NiLaC (P4_2/mmc) by r2SCAN meta-GGA -> ΔE_f -0.33 eV per atom
K2NaVCl6 (Fm-3m) by r²SCAN+U+rVV10 -> ΔE_f -1.93 eV per atom
C16H12Cl2N2S3 (C2/c) by r²SCAN+rVV10 -> ΔE_f 0.02 eV per atom
Ni9GaAl2 (P4/mmm) by r2SCAN meta-GGA -> ΔE_f -0.38 eV per atom
Rh3Na3GeO8 (R-3m) by r2SCAN meta-GGA -> ΔE_f -1.46 eV per atom
Y2RuPtAl4 (Amm2) by r2SCAN meta-GGA -> ΔE_f -0.85 eV per atom
Ru5Nb4Mg (P4/mmm) by r2SCAN meta-GGA -> ΔE_f -0.30 eV per atom
La3Co7Al2 (R-3m) by r2SCAN meta-GGA -> ΔE_f -0.08 eV per atom